Computed values

At the rev-vdW-DF2 level, subsurface N interstitial in Si/Ti-terminated C54-TiSi2(131) (axes a < b < c, the most weakly bound atom of an adsorbed layer of 9.5 N atoms/nm² (7 per cell), with the others left on the surface, most stable site up to 2.15 Å deep) (remark: the layer reconstructs the surface, and other reconstructions may be lower) shows a N vibrational frequency (lowest of three modes, frozen lattice) of 437 cm-1, an intermediate frequency among the three frozen-host vibrational modes of the nitrogen atom of 525 cm-1 and a highest of the three vibrational frequencies of N (host atoms fixed) of 695 cm-1. According to rev-vdW-DF2, atomic N on the Al-terminated γ-TiAl(110) surface (indices of the four-atom cell, 1.5 N atoms/nm², most stable site) has a N vibrational frequency (lowest of three modes, frozen lattice) of 444 cm-1, an intermediate frequency among the three frozen-host vibrational modes of the nitrogen atom of 468 cm-1 and a highest of the three vibrational frequencies of N (host atoms fixed) of 514 cm-1. At the r²SCAN level, an added nitrogen atom in amorphous W2C (in one cell, at the highest saddle of the easiest endless path, with nearby atoms W 1.88, W 1.96, W 2.15, W 2.16 Å away) (remark: a learned potential made the glass; no mode is imaginary here, as the unstable one also moves the host) shows a N vibrational frequency (frozen host, lowest of three modes) of 218 cm-1, a partial-Hessian vibrational frequency (only the N atom displaced, middle of three modes) of 382 cm-1 and a highest of the three N vibrational frequencies with host atoms fixed of 949 cm-1. According to rev-vdW-DF2, atomic N on the stepped Ir(211) surface (the most weakly bound atom of an adsorbed layer of 5.5 N atoms/nm² (4 per cell), with the others left on the surface, most stable site) (remark: metastable, as a structure with two adatoms bonded lies lower) has a N vibrational frequency (lowest of three modes, frozen lattice) of 148 cm-1, an intermediate frequency among the three frozen-host vibrational modes of the nitrogen atom of 532 cm-1 and a highest of the three vibrational frequencies of N (host atoms fixed) of 694 cm-1.